Simulation summary

At the DFT (PBEsol) level, Cr1 K1 Se1 Te1 (11-20) (space group R3m, rhombohedral) (d_slab = 5.9 Å) shows a net moment of 0.75 μB per atom. According to DFT (PBEsol), Co1 Fe2 Ni4 (110) (space group I4/mmm, tetragonal) (d_slab = 3.5 Å) has a net moment of 1.47 μB per atom. According to HSE06 hybrid DFT, O6 Ta2 V1 (space group Cm, monoclinic) has a net moment of 0.33 μB per atom. At the MS-PBEl level, O6 Pb2 Re1 Zn1 (space group I4/m, tetragonal) shows a net moment of 0.10 μB per atom. At the mBEEF level, C1 Fe3 Mg1 (space group Pm-3m, cubic) shows a net moment of 1.35 μB per atom. At the r2SCAN meta-GGA level, Cu1 Hg1 O2 (010) (space group C2/m, monoclinic) (d_slab = 9.0 Å) shows a net moment of 0.08 μB per atom. At the HSE06 hybrid DFT level, Ba2 Co1 N2 (010) (space group C2/m, monoclinic) (d_slab = 5.6 Å) (remark: doubtful: the cells may be in different spin or electronic states, so their differences needn't come from the stated change) shows a net moment of 0.40 μB per atom. According to HSE06 hybrid DFT, Co2 Cr1 Fe1 (100) (space group I-4m2, tetragonal) (d_slab = 3.5 Å) has a net moment of 2.76 μB per atom. At the HSE06 hybrid DFT level, MnRhNiGa (space group F-43m) shows a net moment of 1.28 μB per atom. At the DFT (PBEsol) level, Ag1 Co3 (space group P-6m2, hexagonal) shows a net moment of 1.19 μB per atom. At the optPBE-vdW level, Pu1 Sb2 (110) (space group Cmce, orthorhombic) (d_slab = 8.6 Å) shows a net moment of 1.78 μB per atom. According to r2SCAN meta-GGA, Ag1 Co3 Cu2 (11-20) (space group P3m1, trigonal) (d_slab = 5.1 Å) has a net moment of 0.97 μB per atom.